{"compound": "SrLaNi3O7", "space_group": "Cm", "method": "r²SCAN", "largest spin moment on one atom [μB]": 1.840}
{"compound": "Na2CdVF7", "space_group": "Imma", "method": "PBE+U", "largest spin moment on one atom [μB]": 1.890}
{"compound": "NaNdS2", "space_group": "R-3m", "method": "revPBE", "largest spin moment on one atom [μB]": 3.128}
{"compound": "manganese monoselenide", "space_group": "R-3m", "system": "at a pressure of 4 GPa", "method": "HSE", "largest spin moment on one atom [μB]": 4.400}